First-principles data

Q: What does harmonic transition-state theory on RPBE//rev-vdW-DF2 give for the surface reaction CH₃CH(ads) + O(ads) → CH₂CH(ads) + OH(ads) on Ru(0001)?
A: The log10 of the forward rate constant in s⁻¹ at 200 °C, per site at unit coverages is -2.2, the log10 of the forward rate constant in s⁻¹ at 300 °C, per site at unit coverages is 0.3, the log10 of the forward rate constant in s⁻¹ at 400 °C, per site at unit coverages is 2.1 and the 300 °C reverse rate constant per site at unit coverages, log10(k/s⁻¹) is 5.2.

Q: What does harmonic transition-state theory on r²SCAN+rVV10//rev-vdW-DF2 give for the surface reaction MoO(OH)I₂(ads) + H(ads) → MoOI₂(ads) + H₂O(ads) on Mo(321) (remark: the same calculation in rev-vdW-DF2 missed its lab check on barriers; a bond is so stretched that an adsorbate may be little more than its pieces; the path may rise further; the barrier may be far too high, as the path may not begin at the reactant's lowest pose; only an estimate, as no saddle converged)?
A: The log10 of the forward rate constant in s⁻¹ at 200 °C, per site at unit coverages is -8.7, the log10 of the forward rate constant in s⁻¹ at 300 °C, per site at unit coverages is -4.9, the log10 of the forward rate constant in s⁻¹ at 400 °C, per site at unit coverages is -2.2 and the 300 °C reverse rate constant per site at unit coverages, log10(k/s⁻¹) is 5.4.